Computed values

As measured, BiBrS (Pnma) has an optical gap of 1.96 eV (optical absorption). DD-RSH-CAM with spin-orbit coupling gives demicheleite-(Br) (BiBrS) a theoretical band gap of 2.34 eV.
VASP (RPBE) gives the Pt/Rh/Ru(0001) surface strained by −1.3% a d-band centre of -2.33 eV, a lowest exchange energy with the second layer of 0.39 eV, a height of OH above the scaling line of 0.27 eV, an overpotential of oxygen reduction of 0.454 V and an overpotential of hydrogen evolution of 0.09 V.
Quantum ESPRESSO (PBE, equivalent core) gives the F–Si(NH)–Si–NH2 dimer under a strain of +1% a Si 2p shift of the right atom of 0.48 eV.
VASP (PBE, initial state) gives the H2N–Si–O–Si(O)(O)–Br dimer under +1% strain a O 1s shift of -0.33 eV and a Si 2p shift of the right atom of 2.07 eV.
r2SCAN gives monoclinic thallium molybdenum oxide Tl2MoO4 (C2, monoclinic) a density of 6.91 g/cm³, an energy above competing phases of -85 meV/atom and a cohesive energy of 4.70 eV/atom.
drift-diffusion with the PBEsol/HSE06 barrier predicts that the ZrN/HfO2/SiO2 heterostructure (t_HfO2 = 1.8 nm, t_SiO2 = 0.5 nm) whose cap, oxygen and contact planes respectively contain 1 Y, 3 vacant site(s) and 4 vacant site(s) has a threshold voltage of 0.253 V and a channel charge of 8.24 10¹²/cm².
r2SCAN predicts that tetragonal rubidium sodium vanadium oxide RbNa2VO4 (I-42m, tetragonal) has a strongest infrared line of 797 cm⁻¹, a strength of the strongest infrared line of 1879 km/mol per formula unit, a strength per volume of all the infrared lines of 28.41 km/mol per Å³ and a highest vibration at Γ, without the longitudinal shift of 831 cm⁻¹.
r2SCAN predicts that cubic Al6Ca4O12S (I-43m, cubic) has a volume of 16.0 Å³/atom.
r2SCAN+U predicts that monoclinic Cl2FeGaO2 (P2_1, monoclinic) has a volume of 21.1 Å³/atom.
Our DFT code (PBEsol) predicts that HfO2: the (−111) surface of monoclinic HfO2 with 4 H added and 1 O removed, structure a0c8d3 has an energy from the start of -0.53 eV.
r2SCAN gives the H_i defect in tetragonal PrCuAl3 intermetallic (I4mm, tetragonal) (remark: 4f moments left out) a binding energy of one added H atom of -0.21 eV, a volume that one added H atom takes up of 1.9 Å³ and a change of the cell's net moment with one H atom added of 0.00 μB.
Experiment gives HfPt (phase not stated) a formation enthalpy of -226.7 kJ/mol, or -1.175 eV/atom (crystal structure not reported). PBE gives CsCl-type HfPt an energy of formation of -0.95 eV/atom.
r2SCAN+rVV10 gives orthorhombic ClF3Th (Pnma, orthorhombic) a density of 6.85 g/cm³ and a cohesive energy of 6.06 eV/atom.
PBE predicts that hexagonal barium aluminum silicide BaAlSi (P6_3/mmc, hexagonal) has a volume of 27.8 Å³/atom.
VASP (RPBE) predicts that Ag3Pd-coated silver (111) at 170 °C under a strain of +1.5% has a d-band centre of -3.55 eV, a lowest exchange energy with the second layer of -0.24 eV, a CO adsorption energy of -1.02 eV, a M-CO stretch of atop CO of 425 cm⁻¹ and a CO coverage of 0.098 ML.
VASP (PBE) gives 7e15 cm-3 doped 2H-BP of thickness 20 µm a breakdown voltage of 336 V, a peak field at breakdown of 0.972 MV/cm and a field at which electrons ionise 10⁴ times per cm of 1.13 MV/cm.
In the lab, LaPt (Cmcm) shows a formation enthalpy of -199 kJ/mol (298 K, high temperature calorimetry). r2SCAN gives orthorhombic LaPt intermetallic (Cmcm, orthorhombic) an energy of formation of -1.27 eV/atom.
r2SCAN gives monoclinic lithium tantalum selenide LiTaSe3 (C2, monoclinic) a volume of 23.5 Å³/atom.
PBE predicts that a (001) slab of tetragonal LaZrNb8 intermetallic (P4/nmm, tetragonal) has a work function of 2.80 eV.
r2SCAN+D3 predicts that tetragonal BrLaO (P4/nmm, tetragonal) has a net moment of 0.00 μB/atom.
r2SCAN predicts that Mg10Pd11Au2 (I4/mmm) has an energy of formation of -0.64 eV/atom.
learned potential, on a structure that it relaxed and DFT didn't gives the (001) orthorhombic niobium tungsten boride Nb3WB4 surface (Amm2, orthorhombic) an adsorption energy of H by a learned potential, which relaxed the structure of -0.92 eV, an adsorption energy of OH by a learned potential, which relaxed the structure of -1.93 eV and an adsorption energy of H less that of OH by a learned potential, which relaxed the structure of 1.01 eV.
Our DFT code (r2SCAN) predicts that lithium-doped CuInS2 with a dopant concentration of 10^18.5 cm⁻³, annealed at 400 °C after growth at 750 °C, an anion share of 1, a copper share of 1 and a hydrogen partial pressure of 10^−2 bar (remark: hydrogen from H2 or its compound with the anion, whichever gives it the lower chemical potential) has a log10 of the holes per cm³ of 20.91, an acceptor level of 0.0495 eV, a log10 of the compensating charge per cm³ of 16.86 and a supersaturation of -0.955 eV.
B3LYP-D3(BJ) saddle energies with OrbMol vibrations in transition-state theory and a hole-coating simulation predicts that HSi(NMe2)3 (T = 180 °C) has a log10 of the exposure that coats the hole, in Pa·s of 5.86 and a log10 of the slower surface's coated share of -7.65.
r2SCAN+rVV10 gives the (0001) rhombohedral HN4Ta3 surface (R-3m, rhombohedral) a surface energy of 0.42 J/m2.
r2SCAN ΔSCF with a full core hole predicts that the H3C–Si(NH)–O–Si(O)–OCH3 surface dimer at a strain of +2% has a N 1s shift of -1.53 eV and a Si 2p shift of the right atom of 2.19 eV.
r2SCAN predicts that rhombohedral B2GeO6Pb (R-3, rhombohedral) (remark: without LO-TO splitting) has a top optical phonon of 1236 cm-1.
r2SCAN gives Na3In2(PO4)3 (C2/c) a hole self-trapping energy of 1.22 eV and a depth of the self-trapped hole's level of 2.92 eV.
r2SCAN (on a learned potential's structures, which DFT didn't relax again where its forces were small, with any size correction from that potential's own relaxations) gives inverse spinel Mg2O4Sn (Imma, orthorhombic) (ion: Mg, by: vacancy, directions: 1) a migration barrier for Mg by vacancies of 0.56 eV.
r2SCAN+rVV10 predicts that Rb2Zn3O4 (Ibam) has a net moment of 0.00 μB/atom.
r2SCAN+rVV10 predicts that the (001) tetragonal barium scandium gold silicide Ba2ScAuSi2 surface (P-4m2, tetragonal) has a surface energy of 0.33 J/m2.
HSE06+D3 predicts that monoclinic HgO7S2 (P2_1/c, monoclinic) has a theoretical least direct gap of 4.56 eV, a density of 4.62 g/cm³ and an energy above competing phases of 18 meV/atom.